Relaxed structures from a DFT study of O on As's site at the B core of the 30° Shockley partial in BAs (F-43m)

They can include metastable forms and reference structures, such as a clean host or a free molecule. Learned potentials proposed many of the starting structures, and made any amorphous part.

The defect in the perfect supercell (As287B288O, net moment 1 μB), relaxed in r2SCAN:
576
Lattice="17.5808 -16.5754 0 17.5808 16.5754 0 0 0 13.5337" pbc="T T T"
As 13.671 -11.749 -0.001
B 15.624 -11.056 -0.001
As 9.768 -8.981 0.001
As 15.627 -8.982 0
As 21.492 -8.974 -0.001
B 11.721 -8.289 0
B 17.581 -8.29 0
B 23.447 -8.275 -0.001
As 11.721 -6.216 0
As 17.582 -6.217 0.001
As 23.452 -6.205 0.001
B 7.814 -5.525 -0.001
B 13.675 -5.525 0.001
B 19.536 -5.525 0.003
B 25.404 -5.497 0.003
As 13.675 -3.452 0.001
As 19.537 -3.453 0.005
As 25.38 -3.436 0.043
B 9.767 -2.76 -0.001
B 15.628 -2.762 0.002
B 21.492 -2.763 0.011
As 15.628 -0.689 0.001
As 21.49 -0.691 0.009
As 27.327 -0.683 0.042
B 11.72 0.004 -0.001
B 17.582 0 0.003
B 23.443 -0.001 0.013
B 29.279 -0.019 0.003
As 17.582 2.072 0.001
As 23.442 2.07 0.008
As 29.295 2.057 0
B 19.535 2.762 0.003
B 25.396 2.758 0.01
B 31.245 2.751 -0.001
As 19.536 4.834 0
As 25.396 4.83 0.004
B 21.489 5.524 0.002
B 27.348 5.522 0.002
B 23.442 8.286 0
B 27.227 -2.677 0.212
B 16.599 -13.817 1.689
As 16.602 -11.744 1.69
As 22.464 -11.737 1.69
B 12.697 -11.054 1.692
B 18.556 -11.051 1.69
As 12.698 -8.981 1.692
As 18.559 -8.979 1.691
As 24.421 -8.97 1.69
B 8.792 -8.289 1.693
B 14.651 -8.289 1.692
B 20.513 -8.286 1.692
B 26.373 -8.274 1.687
As 8.791 -6.216 1.691
As 14.652 -6.216 1.692
As 20.514 -6.215 1.694
As 26.373 -6.203 1.689
B 10.745 -5.525 1.692
B 16.605 -5.525 1.694
B 22.467 -5.52 1.696
B 28.319 -5.498 1.678
As 4.881 -3.453 1.687
As 10.744 -3.452 1.691
As 16.606 -3.453 1.694
As 22.451 -3.45 1.714
As 28.301 -3.437 1.723
B 6.835 -2.761 1.689
B 12.698 -2.761 1.692
B 18.56 -2.763 1.698
B 24.391 -2.757 1.726
B 30.251 -2.766 1.678
As 0.965 -0.693 1.683
As 6.835 -0.688 1.689
As 12.697 -0.688 1.691
As 18.559 -0.691 1.696
As 24.411 -0.686 1.713
As 30.267 -0.697 1.689
B 2.923 -0.001 1.686
B 8.789 0.005 1.689
B 14.651 0.003 1.692
B 20.512 -0.001 1.7
B 26.357 0.022 1.726
B 32.219 -0.007 1.686
As 2.926 2.071 1.688
As 8.79 2.079 1.688
As 14.65 2.076 1.689
As 20.512 2.071 1.697
As 26.364 2.083 1.713
As 32.226 2.066 1.69
B 4.881 2.765 1.689
B 10.743 2.772 1.687
B 16.605 2.763 1.691
B 22.465 2.761 1.7
B 28.321 2.758 1.696
As 10.743 4.848 1.684
As 16.605 4.835 1.687
As 22.466 4.833 1.695
As 28.325 4.83 1.694
B 6.838 5.532 1.689
B 12.691 5.55 1.674
B 18.559 5.525 1.69
B 24.419 5.523 1.697
As 12.688 7.636 1.664
As 18.559 7.597 1.686
As 24.419 7.595 1.693
B 14.649 8.294 1.679
B 20.512 8.287 1.689
As 14.648 10.362 1.677
As 20.511 10.359 1.686
B 16.598 11.05 1.679
B 22.464 11.05 1.689
As 16.566 13.119 1.663
B 18.533 13.811 1.673
As 17.578 -14.505 3.38
B 19.531 -13.813 3.381
As 13.674 -11.744 3.384
As 19.534 -11.741 3.382
B 15.627 -11.052 3.383
B 21.487 -11.049 3.382
As 9.768 -8.98 3.385
As 15.628 -8.98 3.384
As 21.489 -8.977 3.383
B 11.722 -8.289 3.384
B 17.582 -8.288 3.384
B 23.442 -8.284 3.383
As 11.721 -6.216 3.384
As 17.582 -6.216 3.386
As 23.443 -6.212 3.387
B 7.814 -5.525 3.382
B 13.675 -5.525 3.384
B 19.536 -5.524 3.387
B 25.395 -5.52 3.386
As 7.812 -3.452 3.381
As 13.675 -3.452 3.385
As 19.531 -3.452 3.395
As 31.246 -3.455 3.362
As 25.39 -3.449 3.405
B 3.898 -2.762 3.374
B 9.766 -2.76 3.382
B 15.63 -2.761 3.387
B 21.48 -2.761 3.403
B 27.342 -2.759 3.426
As 3.902 -0.69 3.378
As 9.766 -0.687 3.381
As 15.628 -0.688 3.385
As 21.485 -0.69 3.396
As 27.343 -0.688 3.405
As 33.202 -0.694 3.376
B 5.857 0.002 3.38
B 11.719 0.004 3.382
B 17.583 0 3.388
B 23.437 0.002 3.401
B 29.297 -0.002 3.386
B 35.156 -0.002 3.378
As 5.858 2.074 3.381
As 11.719 2.078 3.379
As 17.582 2.072 3.385
As 23.44 2.073 3.396
As 29.299 2.069 3.386
B 7.812 2.767 3.38
B 13.671 2.772 3.376
B 19.536 2.761 3.388
B 25.391 2.769 3.402
B 31.252 2.759 3.383
As 7.813 4.839 3.38
As 13.671 4.847 3.37
As 19.536 4.833 3.384
As 25.393 4.837 3.394
B 9.767 5.532 3.378
B 15.627 5.527 3.376
B 21.49 5.523 3.387
B 27.348 5.523 3.387
As 9.767 7.605 3.376
As 15.627 7.598 3.371
As 21.489 7.595 3.382
B 11.719 8.299 3.369
B 17.581 8.288 3.375
B 23.443 8.285 3.385
As 11.719 10.368 3.362
As 17.58 10.36 3.37
As 23.442 10.358 3.382
B 19.533 11.05 3.375
B 13.673 11.051 3.368
As 19.522 13.121 3.369
B 15.617 13.81 3.369
B 16.602 -13.814 5.073
As 16.604 -11.742 5.074
As 22.464 -11.739 5.074
B 12.698 -11.053 5.076
B 18.557 -11.05 5.075
As 12.698 -8.98 5.076
As 18.559 -8.978 5.076
As 24.419 -8.975 5.074
B 8.791 -8.289 5.077
B 14.652 -8.288 5.076
B 20.512 -8.287 5.076
As 8.791 -6.216 5.075
As 14.652 -6.216 5.077
As 20.514 -6.215 5.079
As 26.374 -6.213 5.073
B 10.744 -5.525 5.075
B 16.606 -5.525 5.078
B 22.467 -5.524 5.081
B 28.327 -5.524 5.06
As 4.878 -3.453 5.069
As 10.743 -3.452 5.075
As 16.607 -3.452 5.082
As 22.467 -3.452 5.091
As 28.327 -3.455 5.098
B 6.833 -2.761 5.072
B 12.697 -2.76 5.076
B 18.562 -2.762 5.088
B 24.419 -2.763 5.099
B 30.278 -2.765 5.06
As 0.973 -0.692 5.069
As 6.834 -0.689 5.072
As 12.696 -0.687 5.074
As 18.559 -0.691 5.083
As 24.419 -0.692 5.092
As 30.277 -0.694 5.072
B 2.927 0 5.071
B 8.788 0.003 5.073
B 14.65 0.004 5.075
B 20.513 -0.001 5.088
B 26.372 -0.002 5.098
B 32.229 -0.002 5.071
As 2.928 2.072 5.072
As 8.789 2.075 5.072
As 14.649 2.078 5.071
As 20.513 2.071 5.083
As 26.372 2.069 5.091
As 32.23 2.069 5.074
B 4.882 2.764 5.073
B 10.742 2.767 5.072
B 16.604 2.763 5.074
B 22.466 2.76 5.088
B 28.325 2.759 5.081
As 10.743 4.839 5.069
As 16.604 4.834 5.069
As 22.466 4.832 5.082
As 28.325 4.831 5.079
B 6.837 5.528 5.073
B 12.697 5.529 5.065
B 18.558 5.525 5.073
B 24.42 5.521 5.087
As 12.699 7.598 5.058
As 18.558 7.596 5.068
As 24.419 7.594 5.08
B 8.791 8.291 5.071
B 14.653 8.286 5.062
B 20.512 8.287 5.072
As 14.655 10.357 5.056
As 20.512 10.36 5.068
B 16.607 11.049 5.062
B 22.464 11.05 5.072
As 16.605 13.12 5.058
B 18.555 13.812 5.064
As 31.268 -3.459 6.736
As 11.731 10.349 6.736
B 13.683 11.044 6.745
B 15.633 13.81 6.75
As 17.579 -14.505 6.764
B 19.533 -13.813 6.765
As 13.674 -11.744 6.768
As 19.534 -11.741 6.766
B 15.627 -11.052 6.767
B 21.488 -11.049 6.766
As 9.768 -8.982 6.769
As 15.629 -8.979 6.768
As 21.49 -8.977 6.768
B 11.721 -8.29 6.768
B 17.583 -8.287 6.768
B 23.444 -8.285 6.767
As 11.721 -6.217 6.768
As 17.584 -6.215 6.77
As 23.446 -6.214 6.771
B 7.813 -5.525 6.766
B 13.674 -5.525 6.768
B 19.539 -5.524 6.772
B 25.401 -5.525 6.769
As 7.811 -3.452 6.765
As 13.674 -3.452 6.768
As 19.547 -3.453 6.781
As 25.407 -3.455 6.788
B 3.903 -2.762 6.763
B 9.765 -2.761 6.766
B 15.627 -2.761 6.771
B 21.509 -2.763 6.791
B 27.355 -2.768 6.794
As 3.903 -0.69 6.764
As 9.765 -0.688 6.765
As 15.627 -0.688 6.768
As 21.496 -0.693 6.782
As 27.354 -0.702 6.788
As 33.208 -0.694 6.76
B 5.857 0.001 6.765
B 11.719 0.004 6.766
B 17.581 0.001 6.772
B 23.451 -0.007 6.787
B 29.304 -0.006 6.769
As 5.858 2.074 6.765
As 11.719 2.077 6.765
As 17.581 2.073 6.768
As 23.446 2.065 6.781
As 29.302 2.066 6.771
B 25.403 2.742 6.79
B 7.812 2.766 6.765
B 13.673 2.767 6.764
B 19.535 2.762 6.772
B 31.254 2.759 6.767
As 7.814 4.838 6.764
As 13.673 4.84 6.76
As 19.535 4.834 6.767
As 25.399 4.822 6.78
B 9.767 5.529 6.762
B 15.629 5.524 6.76
B 21.488 5.524 6.77
B 27.349 5.52 6.772
As 9.77 7.599 6.76
As 15.631 7.593 6.754
As 21.488 7.596 6.766
B 11.725 8.284 6.75
B 17.583 8.286 6.759
B 23.442 8.287 6.769
As 17.586 10.358 6.753
As 23.441 10.36 6.765
B 19.537 11.049 6.759
As 19.53 13.121 6.759
B 17.579 16.574 6.762
B 28.344 -5.54 8.42
B 30.299 -2.776 8.419
As 12.701 7.606 8.447
B 14.658 8.282 8.443
As 14.668 10.348 8.43
B 16.612 11.046 8.443
As 16.598 13.117 8.447
B 16.602 -13.816 8.457
As 16.604 -11.743 8.459
As 22.465 -11.738 8.458
B 12.697 -11.056 8.46
B 18.558 -11.05 8.459
As 12.698 -8.982 8.46
As 18.56 -8.978 8.46
As 24.422 -8.974 8.458
B 8.791 -8.289 8.46
B 14.651 -8.29 8.46
B 20.515 -8.285 8.461
As 8.79 -6.216 8.458
As 14.651 -6.217 8.46
As 20.517 -6.213 8.463
As 26.381 -6.214 8.455
B 10.744 -5.525 8.459
B 16.605 -5.525 8.461
B 22.473 -5.524 8.466
As 4.88 -3.452 8.456
As 10.742 -3.452 8.458
As 16.606 -3.452 8.462
As 22.502 -3.455 8.49
As 28.363 -3.48 8.457
B 6.834 -2.761 8.457
B 12.696 -2.761 8.459
B 18.562 -2.763 8.466
B 24.482 -2.767 8.506
As 0.97 -0.693 8.455
As 6.835 -0.688 8.457
As 12.696 -0.688 8.458
As 18.56 -0.691 8.464
As 24.435 -0.703 8.484
As 30.28 -0.701 8.455
B 26.396 -0.06 8.506
B 2.925 0 8.457
B 8.789 0.004 8.458
B 14.65 0.003 8.46
B 20.515 -0.002 8.469
B 32.229 -0.006 8.453
As 26.386 2.037 8.489
As 2.927 2.072 8.457
As 8.789 2.077 8.457
As 14.649 2.076 8.457
As 20.513 2.071 8.464
As 32.23 2.066 8.458
B 4.882 2.765 8.457
B 10.743 2.769 8.457
B 16.604 2.764 8.459
B 22.467 2.759 8.468
B 28.327 2.753 8.466
As 10.744 4.843 8.456
As 16.605 4.835 8.455
As 22.466 4.832 8.463
As 28.325 4.827 8.463
B 6.838 5.53 8.457
B 12.697 5.532 8.454
B 18.558 5.525 8.457
B 24.42 5.521 8.465
As 18.559 7.596 8.453
As 24.419 7.594 8.46
B 8.795 8.293 8.453
B 20.512 8.287 8.456
As 20.511 10.36 8.454
B 22.464 11.051 8.456
B 18.552 13.811 8.453
As 17.574 -14.51 10.149
B 19.53 -13.814 10.149
B 7.814 -5.525 10.15
As 7.812 -3.452 10.149
As 31.244 -3.481 10.108
B 3.902 -2.762 10.147
B 9.766 -2.761 10.15
As 3.904 -0.689 10.148
As 9.766 -0.688 10.149
As 33.194 -0.704 10.146
B 5.858 0.003 10.149
B 11.719 0.004 10.15
B 35.151 -0.006 10.149
As 5.86 2.077 10.149
As 11.72 2.077 10.149
B 7.814 2.77 10.149
B 13.673 2.768 10.149
As 7.817 4.845 10.149
As 13.673 4.842 10.146
B 9.769 5.539 10.149
B 15.628 5.527 10.146
As 9.775 7.616 10.146
As 15.63 7.597 10.141
As 21.489 7.596 10.149
B 11.723 8.304 10.142
B 17.582 8.287 10.144
As 11.743 10.38 10.109
As 17.582 10.358 10.141
As 23.441 10.359 10.149
B 13.697 11.034 10.109
B 19.534 11.05 10.145
As 19.528 13.121 10.145
B 15.614 13.806 10.142
As 13.673 -11.748 10.152
As 19.534 -11.742 10.15
B 15.625 -11.055 10.15
B 21.489 -11.047 10.15
As 9.768 -8.981 10.152
As 15.628 -8.982 10.151
As 21.492 -8.975 10.152
B 11.721 -8.29 10.151
B 17.581 -8.289 10.151
B 23.447 -8.28 10.15
As 11.721 -6.217 10.15
As 17.583 -6.216 10.152
As 23.449 -6.212 10.154
B 13.674 -5.525 10.151
B 19.537 -5.525 10.154
B 25.4 -5.523 10.152
As 13.674 -3.452 10.151
As 19.541 -3.454 10.157
As 25.496 -3.472 10.226
B 15.628 -2.761 10.153
B 21.499 -2.764 10.164
As 27.4 -0.781 10.226
As 15.627 -0.689 10.152
As 21.494 -0.693 10.161
B 17.582 0.001 10.154
B 23.449 -0.006 10.166
B 29.301 -0.006 10.151
As 17.581 2.072 10.152
As 23.445 2.066 10.16
As 29.3 2.062 10.154
B 19.535 2.762 10.154
B 25.399 2.752 10.164
B 31.25 2.753 10.15
As 19.535 4.834 10.15
As 25.398 4.827 10.156
B 21.489 5.524 10.153
B 27.349 5.521 10.153
B 23.442 8.287 10.151
B 27.583 -2.929 10.307
O 28.574 -3.629 11.419
B 28.401 -5.234 11.711
B 30.031 -2.931 11.712
B 16.586 -13.835 11.84
As 16.595 -11.755 11.841
As 22.472 -11.726 11.841
B 12.696 -11.055 11.843
B 18.552 -11.057 11.841
As 12.697 -8.982 11.842
As 18.556 -8.982 11.842
As 24.441 -8.938 11.84
B 8.791 -8.289 11.843
B 14.651 -8.29 11.842
B 20.512 -8.288 11.843
B 26.413 -8.222 11.837
As 8.791 -6.216 11.841
As 14.651 -6.217 11.843
As 20.514 -6.215 11.845
As 26.428 -6.104 11.832
B 10.744 -5.525 11.842
B 16.605 -5.525 11.844
B 22.469 -5.523 11.846
As 4.881 -3.453 11.839
As 10.743 -3.452 11.841
As 16.606 -3.453 11.844
B 6.835 -2.761 11.84
B 12.697 -2.761 11.842
B 18.561 -2.763 11.847
As 30.192 -0.782 11.832
As 0.97 -0.692 11.838
As 6.835 -0.688 11.84
As 12.697 -0.688 11.842
As 18.559 -0.691 11.846
B 32.184 -0.062 11.836
B 2.926 0.002 11.839
B 8.789 0.004 11.841
B 14.65 0.003 11.843
B 20.513 -0.001 11.85
As 32.203 2.036 11.84
As 2.93 2.076 11.84
As 8.79 2.078 11.84
As 14.65 2.076 11.841
As 20.512 2.071 11.847
B 4.886 2.772 11.84
B 10.743 2.77 11.84
B 16.605 2.764 11.842
B 22.466 2.76 11.849
B 28.324 2.756 11.845
As 10.744 4.844 11.838
As 16.605 4.836 11.839
As 22.466 4.832 11.845
As 28.324 4.829 11.845
B 12.695 5.538 11.837
B 18.559 5.525 11.841
B 24.42 5.522 11.846
B 6.851 5.551 11.84
As 12.696 7.615 11.83
As 18.559 7.597 11.837
As 24.419 7.595 11.843
B 14.652 8.292 11.831
B 20.512 8.287 11.84
As 14.651 10.361 11.825
As 20.511 10.359 11.837
B 16.602 11.048 11.831
B 22.464 11.05 11.84
As 16.588 13.119 11.829
B 18.546 13.812 11.836
As 22.478 -3.453 11.853
B 24.438 -2.766 11.869
As 24.425 -0.696 11.858
B 26.38 -0.019 11.869
As 26.375 2.058 11.852
As 17.572 -14.511 13.53
B 19.528 -13.815 13.531
As 19.533 -11.742 13.532
B 21.488 -11.046 13.532
As 7.813 -3.452 13.532
As 31.145 -3.473 13.475
B 3.901 -2.762 13.529
As 3.903 -0.689 13.53
As 9.766 -0.687 13.532
As 33.184 -0.704 13.523
B 5.858 0.004 13.531
B 35.146 -0.008 13.526
As 5.86 2.078 13.531
As 11.72 2.077 13.531
B 7.814 2.772 13.531
B 13.673 2.769 13.531
As 7.817 4.848 13.53
As 13.672 4.844 13.527
B 9.769 5.545 13.526
B 15.628 5.528 13.529
As 9.772 7.625 13.524
As 15.627 7.6 13.524
As 21.489 7.596 13.532
B 17.581 8.288 13.527
B 11.703 8.353 13.491
As 17.579 10.36 13.524
As 23.442 10.359 13.532
As 11.703 10.471 13.474
B 19.532 11.05 13.527
B 13.673 11.051 13.523
As 19.526 13.122 13.526
B 15.561 13.808 13.49
